Within LDA, the (101) surface of TiNiSi2 (P4/nmm) (9.8 Å film) (remark: doubtful: it includes the strain energy of another functional's geometry) is found to have a surface energy of 2.34 J/m2.
The (010) face of Hf2ZrRhAu2Al3 (Amm2, No. 38) (d_slab = 11.6 Å) was studied in GGA-PBEsol, where its surface energy equals 2.08 J/m2.
Within r²SCAN, the (110) face of Mg3PtAu2 (P4/mmm, No. 123) (d_slab = 4.5 Å) is found to have a surface energy of 1.04 J/m2.
The (110) face of LaTa2Ru3 (P4/mmm, No. 123) (d_slab = 8.9 Å) was studied in HSE06 (remark: doubtful: it includes the strain energy of another functional's geometry), where its surface energy equals 2.14 J/m2.
The (11-20) face of CsTlZn2Sb2 (P-3m1, No. 164) (d_slab = 11.3 Å) was studied in r2SCAN+SOC (remark: doubtful: it includes the strain energy of another functional's geometry), where its surface energy equals 0.36 J/m2.
Within N12, the (10-10) face of Cs2PbCl6 (P-3m1, No. 164) (d_slab = 12.6 Å) is found to have a surface energy of 0.04 J/m2.
The (110) face of Zr2Ru3PdSi3 (Amm2, No. 38) (d_slab = 5.3 Å) was studied in GGA-PBEsol, where its surface energy equals 2.30 J/m2.
The (10-10) face of Ti2TaRu6Al3 (P-3m1, No. 164) (d_slab = 3.7 Å) was studied in r²SCAN, where its surface energy equals 2.89 J/m2.
Within GGA-PBEsol, the (11-20) face of MgSnF6 (R-3, No. 148) (d_slab = 8.0 Å) is found to have a surface energy of 0.69 J/m2.
The (100) face of MgNi6In5 (C2/m, No. 12) (d_slab = 19.6 Å) was studied in r²SCAN, where its surface energy equals 1.08 J/m2.
Within PET-MAD-S 1.6+D3(BJ) (machine-learned potential), the (100) face of Al2BP2As (I-4m2, No. 119) (d_slab = 5.5 Å) is found to have a surface energy of 1.13 J/m2.
The (0001) surface of Mg4PdZn2 (R-3m) (21.6 Å film) was studied in WC (remark: doubtful: it includes the strain energy of another functional's geometry), where its surface energy equals 0.79 J/m2.
Within HSE06, the (100) face of Y3CuO (Cmcm, No. 63) (d_slab = 7.1 Å) (remark: doubtful: it includes the strain energy of another functional's geometry) is found to have a surface energy of 1.10 J/m2.
Within MACE-MPA-0 (machine-learned potential), the (110) face of Ti4Nb3 (I4/mmm, No. 139) (d_slab = 4.6 Å) is found to have a surface energy of 1.80 J/m2.
The (100) face of Sr2Pt2Sn (C2/c, No. 15) (d_slab = 9.8 Å) was studied in vdW-DF-cx (remark: doubtful: it includes the strain energy of another functional's geometry), where its surface energy equals 0.97 J/m2.
Within BEEF-vdW, the (001) face of Ti2VC2 (C2/m, No. 12) (d_slab = 22.1 Å) (remark: doubtful: it includes the strain energy of another functional's geometry) is found to have a surface energy of 2.46 J/m2.